First-principles data

hybrid DFT (HSE06) predicts that Al on Hf's site next to Lu on Hf's site in monoclinic HfO2 (P21/c) (charge -1, spin 1/2, about C1 symmetry, nucleus: O with 3 Hf at 2.10 to 2.15 Å and 1 O at 2.18 Å, 2.18 Å from the atom with the most spin) (remark: this charge is never the stable one) has an isotropic ¹⁷O HFCC of -70.4 MHz, an electron–nuclear dipolar coupling constant T for ¹⁷O (A∥ = A_iso + 2T) of -67.4 MHz, a nuclear quadrupole coupling constant of ¹⁷O of -5.70 MHz, an asymmetry of the EFG tensor of 0.27, an atomic spin population (Voronoi partitioning) of 0.407 electrons and a s-projected spin magnetization within the atom's PAW sphere of 0.011 electrons. hybrid DFT (HSE06) gives the N_{O}–Mg_{Al} center in theta-Al2O3 (charge +1, spin 1/2, on the O site with 3 Al at a mean 1.83 Å and the Al site with 6 O at a mean 1.93 Å, about C1 symmetry, nucleus: O with 3 Al at 1.76 to 1.88 Å, 2.56 Å from the atom with the most spin) an isotropic ¹⁷O HFCC of -8.00 MHz, an electron–nuclear dipolar coupling constant T for ¹⁷O (A∥ = A_iso + 2T) of -4.70 MHz, a nuclear quadrupole coupling constant of ¹⁷O of 2.98 MHz, an asymmetry of the EFG tensor of 0.45, an atomic spin population (Voronoi partitioning) of 0.025 electrons and a s-projected spin magnetization within the atom's PAW sphere of 0.001 electrons.